{"compound": "γ-LiIO3", "method": "r²SCAN", "Frohlich constant for electrons": 2.96, "electron polaron binding energy Ep [meV]": 182, "electron-polaron mass m_pol [m0]": 2.6, "hole polaron coupling constant (Froehlich alpha)": 5.16, "binding energy of the hole polaron [meV]": 329, "effective longitudinal optical phonon frequency [meV]": 59}